DFT results

At the PBEsol on HSE06 geometries level, a defect pair of substitutional tungsten on the hafnium site and substitutional scandium on the hafnium site in baddeleyite-type HfO₂ (charge -1, spin 1, about C1 symmetry, nucleus: Hf with 7 O at 2.04 to 2.24 Å, 3.41 Å from the atom with the most spin) (remark: hardly checked against measurements for such a metal; the isotropic part lacks core polarization) shows an isotropic ¹⁷⁷Hf hyperfine coupling a of 6.86 MHz and an axial ¹⁷⁷Hf hyperfine coupling b (A∥ = a + 2b) of 0.18 MHz.